Simulation summary

Crystal, Case, Functional, Remark, (+3/+2) charge transition level above the VBM of amorphous InGaZn4O7 [eV]
an O vacancy with added N near the interface of amorphous HfO2 on amorphous InGaZn4O7, 0.9 Å into the amorphous InGaZn4O7 from interface 2, DFT (r2SCAN), one site in one model; a metastable level in HSE06; the glass itself may hold the carrier; the defect moves or rebonds away from this site; includes a wider rearrangement of the stack; the same calculation in HSE06 missed its lab check, 1.06